Simulation summary

Calculations on the (100) surface plane of HfGeO<sub>4</sub> (hafnium germanate) [#113] (d<sub>slab</sub> = 6.9 Å) with HISS yield a calculated direct band gap of 5.958 eV.
With HSE06@PBE, we obtain for the (001) surface plane of InMgBr<sub>3</sub> [#62] (d<sub>slab</sub> = 15.1 Å) a calculated direct band gap of 2.920 eV.